Simulation summary

the gas-phase reaction [ZnBr2]2 → 2 ZnBr2
functional: a collision-limit estimate on PBE0-D3(BJ)
remark: not checked against measurements
maximum possible log10 k∞ at 200 °C, k∞ in s⁻¹: 7.0
maximum possible log10 k∞ at 300 °C, k∞ in s⁻¹: 8.7
maximum possible log10 k∞ at 400 °C, k∞ in s⁻¹: 9.9

clean monoclinic HfO$_{2}$(001) slab, surface Hf atom (bonded to 5 O, and to O of the adsorbate; 0.7 Å below the adsorbate-free surface's top heavy atom) beside reacted MoO2Cl2 (split into ClMoO2 (on Hf and O) and Cl (on Hf)), adsorption density 0.95 nm⁻²
functional: r²SCAN+rVV10
remark: the surface is metastable, as it has a lower form; other products may be lower
minimum bond distance r$_{min}$(Hf–O): 1.92 Å
longest Hf–O bond length: 2.41 Å
length of the Hf-O bond to the adsorbed species: 2.01 Å

bare W(110) surface, reaction [C2H5O]* + MoCl5 → Cl* + [C2H5O]MoCl4 at a full inhibitor layer of ethanol (bound by EtOH → C2H5O* + ½ H2; 6.7 per nm²), in-plane cell area 1.48 nm², pressure of the gas 10 Pa
functional: transition-state theory on optB88-vdW//r²SCAN+rVV10
remark: not checked against measurements; a lower path may exist; each molecule is taken to wait as the bound ion; from a constrained structure, not a true saddle; other bonds change too; with estimated vibrations
log10 of the reverse rate constant in s⁻¹ at 400 °C: 0.3

pair of neutral Tc and Hf atoms in vacuum, most stable electronic state found within the spin-unrestricted approach
functional: scalar-relativistic r²SCAN
expectation value of the total spin-squared operator S² at r = 1.4 Å: 0.75
expectation value of the total spin-squared operator S² at r = 1.5 Å: 0.75
expectation value of the total spin-squared operator S² at r = 1.6 Å: 0.75
expectation value of the total spin-squared operator S² at r = 1.8 Å: 0.79
expectation value of the total spin-squared operator S² at r = 2 Å: 0.81

SiHCl$_{3}$ adsorption on TiN(111) carrying a complete O overlayer in the positions of the next N plane, molecularly adsorbed at 1.08 per nm²
functional: r²SCAN+rVV10
remark: an idealized termination
shortest nonbonded distance from Cl of the adsorbed species to Ti of the substrate surface: 3.87 Å
maximum adsorption-induced Si–Cl bond length change: 0.001 Å
maximum adsorption-induced Si–H bond length change: 0.000 Å

Pca2_1 ZrO$_{2}$ (110) slab in vacuum (8 cation layers), polar axis along [001], (1×2) surface cell, no adsorbates
functional: one-shot HSE06 on r²SCAN+rVV10 orbitals and geometries
remark: not checked against measurements; the k-mesh can miss a band edge
ionisation energy (mean of both faces): 6.58 eV
electron affinity E$_{vac}$ − E$_{C}$ (avg. of both sides): 1.40 eV
calculated energy band gap (counting any surface states): 5.18 eV

amorphous indium gallium zinc oxide with an atomic ratio of In:Ga:Zn = 3:1:1, O atom (bonded to 4 In; 3.42 Å from the defect) at an O vacancy holding two H (charge +2; as one H on metal and a hydroxyl; the missing O was bonded to 3 In; nearest metals In at 1.8 Å, In at 2.5 Å, In at 2.7 Å, Zn at 3.3 Å and In at 3.5 Å)
functional: r²SCAN
remark: not checked against measurements; a learned potential made the glass; without the cell's charged background, about 0.2 eV higher per unit of positive charge; with the core hole its sign may differ
initial-state chemical shift of the O 1s binding energy from its mean in the defect-free film: 0.19 eV
change in the atom's initial-state O 1s binding energy on introducing the defect: 0.10 eV

Al1 N1 (P6$_{3}$mc, #186), ordered alloy formed by replacing 1 out of every 6 Al atoms with B, wurtzite, charge-neutral Al$_{5}$BN$_{6}$ supercell, space group P31m, (10$\bar{1}$0)[$\bar{1}$2$\bar{1}$0] shear, other stress components relaxed
functional: r²SCAN
relative volume change at 1.4% shear strain: 0.0 %
relative volume change at 3.5% shear strain: 0.0 %
relative volume change at 7% shear strain: -0.1 %
relative volume change at 10.5% shear strain: -0.2 %
relative volume change at 14% shear strain: -0.4 %
relative volume change at 17.5% shear strain: -0.8 %

dissociative electron ionisation of an isolated MnH(CO) molecule giving neutral Mn(CO), H⁺ and 2 outgoing electrons
functional: r²SCAN-D4//ωB97X-D3(BJ)
remark: not checked against measurements; a ligand is only loosely held, with no true bond
thermodynamic energy threshold E$_{thr}$ at 0 K: 16.76 eV

amorphous SiO$_{2}$ with 4.1 OH/nm², bis(acetylacetonato)dicarbonylruthenium adsorbed on a full inhibitor layer of bis(dimethylamino)dimethylsilane (bound by SiMe2(NMe2)2 + H* → SiC4H12N* + C2H7N; 2.1 per nm²), in-plane cell area 1.45 nm², pressure of the gas 10 Pa
functional: transition-state theory on rev-vdW-DF2//r²SCAN+rVV10
remark: not checked against measurements; one patch of a glass that a learned potential made; the slab has a lower form; with estimated vibrations
log10 θ$_{mol}$,eq (fractional, non-reactive) at 250 °C: -8.6

layered hexagonal (held flat) AlN with Sc on 41.7% of the cation sites, stress-free, one quasi-random Al28Sc20N48 cell
functional: HSE06 on r²SCAN+rVV10 geometries
remark: not checked against measurements
ΔE$_{v}$ relative to wurtzite (anion alignment): 1.28 eV
LUMO level relative to the wurtzite phase's LUMO, aligned at the anions: -0.67 eV

the aqueous cleavage of the Si-H bond of Si(GeH3)F2-H (a cluster model of SiGe) by HF2⁻, 3 further explicit waters, etchant at 1 mol/L, associative path
functional: ωB97M-V/SMD//B3LYP-D4
remark: this method missed its lab check
complexation free energy at 25 °C (reactant complex minus separated reactants): 26.0 kJ mol⁻¹
ΔG for forming the first intermediate, an adduct, from the separate reactants at 25 °C: -2.6 kJ mol⁻¹
free energy of the Si–F bond-forming/H-transfer transition state TS2 at 25 °C relative to the reactants at infinite separation: 21.0 kJ mol⁻¹
free energy of intermediate 2 (an adduct) with respect to the isolated reactants at 25 °C: 13.8 kJ mol⁻¹
Gibbs energy of the third transition state relative to the separated reactants (Si-H breaks and H transfer, 25 °C): 26.1 kJ/mol
product-complex free energy at 25 °C, referenced to the free reactants: -116.8 kJ mol⁻¹

an antiparallel bilayer of HfS2 in AbC AcB stacking, at -4% biaxial strain, sites lettered from the bottom, anions in capitals
functional: rev-vdW-DF2
remark: not checked against measurements; sensitive to the choice of valence shells
interlayer distance between facing atomic planes: 3.003 Å

GaN(0001), with OH on three in four of the top Ga atoms and H2O on the rest, reaction O-H* + MoO2Cl2 → O-MoO2Cl* + HCl (first ligand exchange), 1.05 nm² supercell
functional: HSE06-D3(BJ)//r²SCAN+rVV10
remark: not checked against measurements; other bonds change too; the polar slab has an unscreened field
adsorption energy before reaction (negative if bound): -1.34 eV
reaction energy ΔE, separated reactants → separated products: -0.34 eV
reaction energy ΔE, separated reactants → adsorbed products (before desorption): -0.75 eV
energy required to desorb the gaseous product: 0.41 eV

the transition state of the gas-phase protolysis Ga(C2H5)3 + N2H4 → Ga(NH2NH)(C2H5)2 + C2H6, singlet path
functional: ωB97X-D3(BJ)
r_H–C (forming bond): 1.42 Å
MBO of the forming H–C bond: 0.43

the product complex of the gas-phase protolysis Rh(MeCp)(chd) + HCl → Rh(chd)Cl + MeCpH, singlet; MeCpH: 1-methylcyclopentadiene, chd: 1,3-cyclohexadiene
functional: ωB97X-D3(BJ)
hydrogen–carbon distance for the bond that the reaction forms: 1.10 Å
Mayer bond order of the H–C bond formed in the reaction: 0.93